DFT results

Tl$_{3}$AsS$_{3}$ in R3m, no. 160, -0.8% (0001) biaxial strain by GW (G0W0@PBE) -> calculated direct gap E$_{g}$,dir 1.291 eV
SrZrN$_{2}$ in R-3m, no. 166 by r2SCAN -> calculated direct gap E$_{g}$,dir 1.115 eV
C$_{3}$H$_{12}$GaN in R3m, no. 160, pressure: 4 GPa by DD-r2SCANH -> calculated direct gap E$_{g}$,dir 8.745 eV
KNa$_{2}$YCl$_{6}$ in R3, no. 146 by r2SCAN -> calculated direct gap E$_{g}$,dir 5.943 eV
ordered Hf$_{0.5}$Ti$_{0.5}$S$_{1.5}$Se$_{0.5}$ in Cm, no. 8 by HSE06+D3 -> calculated direct gap E$_{g}$,dir 0.946 eV
hexagonal mercury oxide, -0.75% (10-10) biaxial strain by DSH -> calculated direct gap E$_{g}$,dir 3.349 eV
Ga$_{2}$AlAs$_{3}$ in Cmc2$_{1}$, no. 36, Cmc21 chemical order, 44% hetero-pairs by PBEsol -> calculated direct gap E$_{g}$,dir 0.833 eV
ZnAs2Te in R3m, +1% biaxial strain in the (0001) plane by v2-sregTM -> calculated direct gap E$_{g}$,dir 0.761 eV
MgPtF6 in P-31c by r2SCAN -> calculated direct gap E$_{g}$,dir 2.925 eV
ordered Ga$_{0.6}$Al$_{0.4}$P$_{0.8}$As$_{0.2}$ in R3m, no. 160, +1.5% (0001) biaxial strain by HSE06 -> calculated direct gap E$_{g}$,dir 2.221 eV
oxygen (O) in Cmme, no. 67 by r2SCAN+D3(BJ) -> calculated direct gap E$_{g}$,dir 1.105 eV
ordered SnSe$_{0.5}$Te$_{0.5}$ in Cm, no. 8, uniaxial strain ∥ [100]: +1%, transverse dimensions constant by B3LYP -> calculated direct gap E$_{g}$,dir 1.606 eV